Q: What does DFT (r2SCAN) give for Au<sub>4</sub>Ga<sub>2</sub>Sn<sub>5</sub> (C2/m, No. 12)?
A: The elastic stiffness constant C<sub>11</sub> is 91.1 GPa, the elastic stiffness constant C<sub>12</sub> is 74.5 GPa, the elastic stiffness constant C<sub>13</sub> is 63.9 GPa, the elastic stiffness constant C<sub>22</sub> is 70.5 GPa, the elastic stiffness constant C<sub>23</sub> is 57.9 GPa and the elastic stiffness constant C<sub>33</sub> is 100 GPa.

Task: estimate the DFT (r2SCAN) result for Hf3NiIr2ZnGa2 (Amm2).
Answer: elastic stiffness constant C<sub>11</sub> 192 GPa, elastic stiffness constant C<sub>12</sub> 149 GPa, elastic stiffness constant C<sub>13</sub> 154 GPa, elastic stiffness constant C<sub>22</sub> 275 GPa, elastic stiffness constant C<sub>23</sub> 118 GPa and elastic stiffness constant C<sub>33</sub> 275 GPa

Q: What does r²SCAN+rVV10 give for Y<sub>4</sub>BiSe<sub>3</sub> (Cmmm, No. 65)?
A: The elastic stiffness constant C<sub>11</sub> is 132 GPa, the elastic stiffness constant C<sub>12</sub> is 21.7 GPa, the elastic stiffness constant C<sub>13</sub> is 81.3 GPa, the elastic stiffness constant C<sub>22</sub> is 195 GPa, the elastic stiffness constant C<sub>23</sub> is 20.8 GPa and the elastic stiffness constant C<sub>33</sub> is 130 GPa.

Task: estimate the r²SCAN+U result for Zn<sub>2</sub>NiSeO<sub>6</sub> (C2/c, No. 15).
Answer: elastic stiffness constant C<sub>46</sub> 5.8 GPa